Calculated properties

BiZnAgY₅ (space group Fmmm)
functional: r²SCAN
net magnetic moment μ: 0.00 μ_B/atom

Nb2WB2 (space group P4/mbm)
functional: GGA-PBEsol
net magnetic moment μ: 0.00 μ_B/atom

ScSe₃ (space group P4/ncc)
functional: rev-vdW-DF2
net magnetic moment μ: 0.00 μ_B/atom

Ta19Pt3Zn8 (space group Cm)
functional: r²SCAN
net magnetic moment μ: 0.00 μ_B/atom